- NaLi2US4 (space group I-4m2): r2SCAN U-site μ$_{spin}$ magnitude (incl. SOC) 1.07 Bohr magnetons
- K2Ni2HfSe4 (space group P-1): r2SCAN Ni-site μ$_{spin}$ magnitude (incl. SOC) 0.85 Bohr magnetons
- Ta$_{6}$Mo$_{5}$Ni (space group Immm): r2SCAN Ni-site μ$_{spin}$ magnitude (incl. SOC) 0.23 Bohr magnetons
- ThPuH5 (space group P4/mmm): r2SCAN Pu-site μ$_{spin}$ magnitude (incl. SOC) 4.47 Bohr magnetons
- Yb$_{3}$AuO$_{6}$ (space group P$\bar{1}$): r2SCAN Yb-site μ$_{spin}$ magnitude (incl. SOC) 0.84 Bohr magnetons
- Na$_{3}$Tl$_{3}$PuI$_{8}$ (space group R$\bar{3}$m): r2SCAN+U Pu-site μ$_{spin}$ magnitude (incl. SOC) 5.50 Bohr magnetons, net μ$_{spin}$ (SOC) 5.85 μB per formula unit
- LaTa$_{2}$Fe$_{9}$ (space group R$\bar{3}$m): r2SCAN La-site μ$_{spin}$ magnitude (incl. SOC) 0.26 Bohr magnetons, Ta-site μ$_{spin}$ magnitude (incl. SOC) 0.68 Bohr magnetons, net μ$_{spin}$ (SOC) 18.76 μB per formula unit
- Cs$_{2}$KCmI$_{6}$ (space group Fm$\bar{3}$m): r2SCAN+rVV10 magnitude of the Cm spin magnetic moment with spin-orbit coupling 6.64 Bohr magnetons, net μ$_{spin}$ (SOC) 6.84 μB per formula unit
- Ra$_{2}$CeAmO$_{6}$ (space group Fm$\bar{3}$m): r2SCAN Am-site μ$_{spin}$ magnitude (incl. SOC) 4.33 Bohr magnetons
- Tl$_{3}$Sc$_{2}$PaTe$_{6}$ (space group C2/m): r2SCAN+rVV10 Sc-site μ$_{spin}$ magnitude (incl. SOC) 0.18 Bohr magnetons, Pa-site μ$_{spin}$ magnitude (incl. SOC) 1.15 Bohr magnetons, net μ$_{spin}$ (SOC) 1.89 μB per formula unit
- Ca$_{2}$YbSbO$_{6}$ (space group Pc): r2SCAN Yb-site μ$_{spin}$ magnitude (incl. SOC) 0.85 Bohr magnetons, net μ$_{spin}$ (SOC) 0.92 μB per formula unit
- RbCo2SbCl8 (space group R-3): r2SCAN+U+rVV10 Co-site μ$_{spin}$ magnitude (incl. SOC) 2.54 Bohr magnetons